Calculated properties

| compound | case | theory | remark | length of the newly formed C-Ga bond in the product [Å] |
|---|---|---|---|---|
| GaF3(01-12) with one added GaF3 unit | ligand transfer F* + Si(CH3)4 → CH3* + SiF(CH3)3, which hands CH3 to the added Ga atom (originally bonded to 6 F), surface area of 2.01 nm² per cell | r2SCAN+rVV10 | a surface atom is also pulled from its site; the product has a lower form | 1.91 |